First-principles data

(11-20)-oriented Hf2ZnN surface (R-3m), 9.6 Å thick by r2SCAN+SOC → vacuum work function 3.41 eV
HfTi2Sb (Cmcm), (001) surface, 5.9 Å film by r²SCAN → vacuum work function 3.91 eV
(101)-oriented Ru4AuAl5 surface (P4/mmm), 8.9 Å thick by rev-vdW-DF2 → vacuum work function 4.17 eV
Pt2CuGa (I4/mmm), (100) surface, 4.0 Å film by HISS+SOC → vacuum work function 5.02 eV
Sc3ZrPd2 (P4/mmm), (101) surface, 12.6 Å film by GGA-PBEsol → vacuum work function 3.80 eV
GeSe, Al(Ge) in a sheet, 11.1% Al-doped by r²SCAN (remark: doubtful) → vacuum work function 3.48 eV
(010)-oriented V5Mo surface (C2/m), 8.5 Å thick by HISS → vacuum work function 4.90 eV
Nb2CSTe (P3m1), 2D sheet, 1-layer by LDA (remark: doubtful) → vacuum work function 5.98 eV
(010)-oriented SrPt2SnAs surface (P21/m), 8.9 Å thick by LDA → vacuum work function 3.99 eV
Ta4Mo, (100) surface slab, thickness ≈ 11 Å, indexed as {210} in the underlying cubic cell, Ni substituted for the outermost Ta by r²SCAN → vacuum work function 4.44 eV
HfNi8 (I4/mmm), (100) surface, 7.6 Å film by GGA-PBEsol → vacuum work function 4.77 eV
(100)-oriented Ta2WTiC4 surface (I-4m2), 6.6 Å thick by HSE → vacuum work function 3.51 eV
(11-20)-oriented TaCrGaC surface (P-3m1), 4.5 Å thick by r²SCAN → vacuum work function 3.99 eV
(110)-oriented Hf2MoRu surface (P4/mmm), 11.4 Å thick by GGA-PBEsol → vacuum work function 4.33 eV
(110)-oriented L21 MnCu2Al surface, 6.2 Å thick by r²SCAN → vacuum work function 4.57 eV
(10-10)-oriented BaRhPt2Ga4 surface (R-3m), 6.1 Å thick by r²SCAN → vacuum work function 3.78 eV
(001)-oriented BaMg2Au surface (Cmcm), 8.4 Å thick by HSE → vacuum work function 3.13 eV
(100)-oriented ScRhAu2 surface (I4/mmm), 3.9 Å thick by r²SCAN → vacuum work function 4.31 eV
(111)-oriented RhNi3 surface (Pm-3m), 8.2 Å thick by GGA-PBEsol → vacuum work function 5.22 eV
Y5CS5 (C2/m), (010) surface, 8.1 Å film by HSE → vacuum work function 2.79 eV
LaPtRhGe2, (100) surface slab, ~8 Å thick, indexed on the ordered crystal's axes, outermost Pt replaced by Ru by HSE → vacuum work function 3.90 eV
(001)-oriented theta-CuGa2 surface (P4/mmm), 17.3 Å thick by r2SCAN+D3(BJ) → vacuum work function 4.80 eV
(101)-oriented W2Mo5 surface (I4/mmm), 9.3 Å thick by HSE → vacuum work function 3.75 eV
Ni2CuAl2 (R3m), (11-20) surface, 6.7 Å film by LDA → vacuum work function 4.52 eV